DFT results

| Compound | Functional | Remark | Segregation energy from the same defect in bulk NiAl (negative if bound) [eV] |
|---|---|---|---|
| diffusion of the Ni vacancy along the Σ9 (221)[1-10] symmetric tilt grain boundary in CsCl-type NiAl | PBEsol | not checked against measurements | -0.12 |